Within r2SCAN on HSE06 geometries, Nb on Zr's site next to Sr on Zr's site in monoclinic ZrO2 (space group P21/c) (charge -2, spin 1/2, about C1 symmetry, nucleus: Nb with 7 O at 1.94 to 2.29 Å, part of the defect and with the most spin) (remark: not checked against measurements) is found to have a ⁹³Nb quadrupole coupling constant e²Qq/h of -101 MHz.